[HSE06-D3(BJ)//r2SCAN+rVV10 with a ωB97M-V cluster correction] a-SiO2 slab carrying 1.4 free OH per nm² of surface, etch step (*O)2SiF2 + HF(g) + H2O(g) → (*O)SiF3 + *OH + H2O(g) (HF breaking the Si-O back bond, with H2O as the proton's relay; once the site has reacted with 1 HF), reacting Si: initial d(Si-F) = 1.58, 1.58 Å, d(Si-O) = 1.59, 1.60 Å, 1.60 Å bond broken, 1.45 nm² supercell (remark: not checked against measurements; one patch of a glass that a learned potential made; one site of one small amorphous model; the surface is metastable, as it has a lower form): energy change on co-adsorbing the two unreacted molecules (negative means bound) = -1.10 eV, E_rxn (non-interacting products minus non-interacting reactants) = -0.35 eV, energy of reaction from infinitely separated reactants to surface-bound products prior to desorption = -1.51 eV